Simulation summary

| Compound | Symmetry | Case | Functional | Volume [Å^3/atom] |
|---|---|---|---|---|
| WPb2 | P6222, #180 | +1% biaxial strain in the (0001) plane | EAM (force field) | 26.2 |
| CaMgAsI | Pmm2 | - | PBE | 37.3 |